DFT results

Formula  Method  r$_{min}$(Mg–C), leaving ligand, reactant [Å]  Largest Mg-C separation between the centre and the leaving ligand in the reactant [Å]  Total bond order to the leaving ligand (Wiberg-Mayer analysis)  Bader charge of the leaving ligand in the reactant [e]  Electronic dissociation energy to frozen fragments [kJ/mol]
gas-phase reaction Mg(allyl)2 → Mg(allyl) + allyl  PBE0-D3(BJ)  2.221  2.309  0.38  -0.84  237